crystal	symmetry	case	method	remark	substitution energy E<sub>sub</sub> [eV]
tetragonal Cr<sub>6</sub>MnFe	P4/mmm	substitutional Ni on the Fe site (Ni<sub>Fe</sub>), 1-in-4 replacement	r²SCAN	doubtful: the cells may be in different spin or electronic states, so their differences needn't come from the stated change	-1.62